Simulation summary

B3LYP-D4/C-PCM run on second intermediate in the aqueous cleavage of the B-O bond of B(OH)2-OSi(OH)3 (a cluster model of borosilicate glass) by acid hydrolysis with H3O⁺, 2 further explicit waters, etchant at 1 mol/L, associative path; at this point: adduct finished: boron–oxygen separation along the bond to the leaving group = 1.573 Å